Q: What does PBEsol give for a neutral Ga vacancy in V3GaN (space group Cmcm) (30-atom cell)?
A: The DOS near E$_F$ (about ±0.4 eV) is 0.825 states/eV per atom.